Computed values

monoclinic TiCuGdLaO6 [No. 11]
functional: derived from displacements and Berry phases for the dielectric response (r2SCAN+U)
mean polar phonon frequency: 159 cm⁻¹

monoclinic V5MnO12 [No. 6]
functional: derived from displacements and Berry phases for the dielectric response (r2SCAN+U)
mean polar phonon frequency: 137 cm⁻¹

NiTa2O6 [P321]
functional: derived from displacements and Berry phases for the dielectric response (r2SCAN+U)
mean polar phonon frequency: 50 cm⁻¹